Computed values

Crystal  Symmetry  Functional  Remark  E$_{form}$ [eV/atom]
Ti$_2$Au$_2$Cu$_2$InAl  P$\bar{4}$m2  HSE  -  -0.31
Fr$_5$CuO$_2$Se  P4/mmm  r²SCAN+D3(BJ)-ATM  -  -1.12
Mg$_4$LaAg  P4/mmm  MACE-MPA-0 (machine-learned potential)  -  -0.10
AlIn$_3$S$_4$Se$_2$  Cm  r²SCAN+D4  doubtful: it includes the strain energy of another functional's geometry  -0.84
Sc$_3$In$_3$Al$_2$N$_8$  P2/m  GGA-PBEsol  -  -0.93
TaNbV  Imma  HSE  -  -0.03
Ta$_5$NbAs$_2$P$_4$  P1  GGA-PBEsol  -  -0.90
Ga$_2$Al$_4$N$_5$P  P3m1  DFT-LDA  -  -1.10
KScSe$_2$  P$\bar{3}$m1  rev-vdW-DF2  -  -1.68
Tl$_3$AsSe$_3$  R3m  r²SCAN  -  -0.38
Pt$_3$S$_2$  R32  MACE-MPA-0 (machine-learned potential)  -  -0.02
InYSn2  P4/mmm  PET-MAD-S 1.6 (machine-learned potential)  -  -0.46